Calculated properties

According to optB88-vdW//r2SCAN+rVV10, the reaction H2 → H* + H* (with one H going to the surface's N) on bare tetragonal W2N(001), of the β-Mo2N type (1.46 nm² cell) (remark: not checked against measurements; its electronic state is in doubt; the slab has a lower form) has a reaction energy to the adsorbed products relative to the separated reactants (annealed surface) of -0.29 eV. According to r2SCAN+rVV10, the reaction HfCl4 → HfCl3* + Cl* at a full inhibitor layer of HCOOH (bound by HCOOH → CHO2* + ½ H2; 7.6 per nm²), less one molecule per cell, on clean (0001) facet of Ru (slab cell with a surface area of 1.57 nm²) (remark: not checked against measurements; the inhibitors move aside, over an unknown barrier) has a reaction energy to the adsorbed products, relative to the separated reactants of -0.74 eV.